When ZrMn$_{2}$Fe$_{6}$ (#141) is calculated with r2SCAN, the formation energy is 0.00 eV per atom.
We ran r2SCAN+U on Mg$_{7}$Ni$_{2}$Mn$_{7}$O$_{16}$ (#111) and found that its largest atomic moment is 4.19 μB, its magnetisation is 0.04 T and its lead of parallel spins over the best other order is -56 meV per magnetic atom.
When Cu2Hg2SiSe5 (C2221) is calculated with r2SCAN+rVV10, the volume is 23.3 Å³ per atom.
We ran r2SCAN on Ta$_{7}$B$_{2}$ (#47) and found that its formation energy is -0.39 eV per atom.
We ran r2SCAN+rVV10 on Sc2Te2S (Pbcn) and found that its net magnetic moment is 0.00 μB per atom.
We ran r2SCAN+rVV10 on 3R-niobium disulphide (#160) and found that its largest atomic moment is 0.43 μB, its magnetisation is 0.00 T and its lead of parallel spins over the best other order is -9 meV per magnetic atom.
When NiTeO3 (R-3) is calculated with r2SCAN+rVV10, the theoretical band gap is 2.20 eV.
When TiWN$_{2}$ (#123) is calculated with r2SCAN, the shear modulus is 128 GPa and the Young's modulus is 342 GPa.
We ran r2SCAN+rVV10 on the (101) face of Nb$_{2}$Mo$_{2}$Mn$_{8}$InAlSn$_{2}$ (#123) and found that its surface energy is 1.77 J/m².
We ran evGW0 on lithium nitrate (#212) and found that its theoretical band gap is 9.89 eV.
We ran r2SCAN+rVV10, by a search for non-collinear orders on CuFe$_{2}$GeC$_{2}$O$_{4}$F$_{12}$ (#15) and found that its net moment with spins free to turn is 4.09 μB per formula unit.
When Mn4WNb (P6_3mc) (double counting: fixed, bands: r2scan, kelvin: 600) is calculated with r2SCAN+DMFT at 600 K with a fixed double counting, the magnetic ions' share of the states at the poorer edge of the gap by DMFT, taken as 0 if there is no gap or a wide band sets it is 0.00 %.